First-principles data

## short-circuited Mo(110)/HfO2(001)/Mo(110) capacitor with a polar Pca2_1 film, 8 cation planes thick, bcc Mo strained to fit the film, abrupt single-domain model, polarization counted from cubic fluorite, with 1/2 H added for each outermost cation at its top interface, polarized away from the top interface
PBEsol on r2SCAN+rVV10 geometries results
remark: not checked against measurements; includes any change in the interface's reconstruction
uncorrected E_add(H) relative to the stoichiometric interface and H2 at 0 K: -0.48 eV per H added